formula, symmetry, functional, V/N [A^3/atom]
MoNiO3, "P1, no. 1", r2SCAN+U, 10.8
BeHgO2, "P1, no. 1", r2SCAN+rVV10, 11.6
NiMnSc6, "P21/m, no. 11", DFT-r2SCAN, 21.1
NbNF2, "Pbca, no. 61", r2SCAN+rVV10, 12.1
SnCr6Ca, "P21/m, no. 11", DFT-r2SCAN, 17.5
FeMnO2, "C2/m, no. 12", r2SCAN+U, 10.6
Sn3O5Te, "Pmn21, no. 31", r2SCAN+rVV10, 15.2
Sn4Co, "Ccce, no. 68", DFT-r2SCAN, 22.4
In2MoO5, C2/c, r2SCAN+U, 12.2
VLi5P3, "Imm2, no. 44", DFT-r2SCAN, 16.3
MnGe, P4/mmm, DFT-r2SCAN, 15.3
Mg3B18C2, "R-3m, no. 166", DFT-r2SCAN, 8.1
InV2Ta, "P4/mmm, no. 123", DFT-r2SCAN, 17.1
Zn2SrTe2O7, "C2, no. 5", DFT-r2SCAN, 15.7
SnFeW2, "I4/mmm, no. 139", DFT-r2SCAN, 17.9
double perovskite OsCrCa2O6, -, DFT-r2SCAN, 11.1